According to r2SCAN+U, a neutral O vacancy defect (Vac_O) in 6H-perovskite Ba3CoSb2O9 (O-rich) has a formation energy E_f of 3.60 eV.
At the r2SCAN+rVV10 level, a neutral In vacancy in HgIn2Se4 (I-4) (In-rich) shows a formation energy E_f of 3.63 eV.
According to DFT-r2SCAN, a neutral O vacancy defect (Vac_O) in monoclinic barium iridate (C2/m, no. 12) (O-rich) has a formation energy E_f of 2.79 eV.
According to r2SCAN+rVV10, a neutral Se vacancy defect (Vac_Se) in Sc2GeSe (R-3m, no. 166) (Se-rich) has a formation energy E_f of 4.74 eV.
According to r2SCAN+rVV10, a neutral Zn vacancy defect (Vac_Zn) in orthorhombic zinc silicon nitride (Zn-rich) has a formation energy E_f of 5.36 eV.
At the DFT-r2SCAN level, a neutral Ta vacancy defect (Vac_Ta) in Zr2Ta3Ge4 (P2_1/c, no. 14) (Ta-rich) shows a formation energy E_f of 0.92 eV.
According to DFT-r2SCAN, a neutral O vacancy defect (Vac_O) in LaNiO3 (Pnma, no. 62) (O-rich) has a formation energy E_f of 2.37 eV.
According to DFT-r2SCAN, a neutral Ni vacancy defect (Vac_Ni) in HfNi2Rh (P4/mmm, no. 123) (Ni-rich) has a formation energy E_f of 1.84 eV.
According to r2SCAN+rVV10, a neutral S vacancy in AgHgS (C2/m) (S-rich) has a formation energy E_f of 1.53 eV.
According to r2SCAN+rVV10, a neutral S vacancy defect (Vac_S) in Ag2MgSnS4 (Pc, no. 7) (S-rich) has a formation energy E_f of 1.85 eV.
At the DFT-r2SCAN level, a neutral N vacancy in ScHfN (P3m1) (N-rich) shows a formation energy E_f of 4.52 eV.
According to r2SCAN+U, a neutral O vacancy defect (Vac_O) in Na4CoO3 (Cc, no. 9) (O-rich) has a formation energy E_f of 4.52 eV.
According to DFT-r2SCAN, a neutral O vacancy in Sc3GaO6 (P1) (O-rich) has a formation energy E_f of 5.47 eV.
At the r2SCAN+U level, a neutral Ni vacancy in MgNiSiO4 (Imma) (Ni-rich) shows a formation energy E_f of 4.78 eV.
At the DFT-PBEsol level, a neutral Pd vacancy defect (Vac_Pd) in MgPd2Ag (I4/mmm, no. 139) (Pd-rich) shows a formation energy E_f of 1.31 eV.
At the DFT-r2SCAN level, a neutral Cu vacancy defect (Vac_Cu) in Cu2GaAlSe4 (I-4, no. 82) (Cu-rich) shows a formation energy E_f of 0.23 eV.